Simulation summary

PET-MAD-S 1.6 (machine-learned potential) predicts that fluorite ThO₂ (sheared by +3.6% between the [001] and [110] axes) has a lowest optical phonon frequency at Γ (imaginary shown as negative) of 255.1 1/cm. PBEsol gives Zn₂AsI (space group No. 160) a lowest optical phonon frequency at Γ (imaginary shown as negative) of 37.87 1/cm. vdW-DF2 predicts that a 2D sheet of NbSe₂ has a lowest optical phonon frequency at Γ (imaginary shown as negative) of 109.0 1/cm. MACE-MPA-0 (machine-learned potential) predicts that InGaNAs (space group No. 160) has a lowest optical phonon frequency at Γ (imaginary shown as negative) of 66.15 1/cm.